Simulation summary

## skutterudite CoAs3
PBEsol results
remark: without LO-TO splitting
highest Γ-point phonon frequency: 326 cm^-1